OFR2 predicts that Cu<sub>2</sub>ScMg [Fm-3m, #225] has a formation energy of -0.20 eV per atom.
PBEsol gives Cd3HgS3Se [Pm] a formation energy of -0.52 eV per atom.
MS2 gives CdAg<sub>2</sub>SiSe<sub>4</sub> [I-42m, #121] (remark: doubtful: it includes the strain energy of another functional's geometry) a formation energy of -0.28 eV per atom.
LDA gives RhTa [Cmcm, #63] (remark: doubtful: it includes the strain energy of another functional's geometry) a formation energy of -0.44 eV per atom.
HSE06 predicts that BiSeO [I4/mmm, #139] has a formation energy of -0.71 eV per atom.
PET-OMat-S (machine-learned potential) gives LaAg2Au2 [Immm] a formation energy of -0.44 eV per atom.
PBEsol gives K2NaBi [F-43m] a formation energy of -0.38 eV per atom.
RPA@r2SCAN predicts that PdPtHfMg [F-43m, #216] has a formation energy of -0.88 eV per atom.